ordered Na0.75Li0.25F (No. 221) was studied in PBE (remark: doubtful: it includes the strain energy of another functional's geometry), where its mixing energy relative to LiF and NaF in the Fm-3m structure equals 51.13 meV per atom.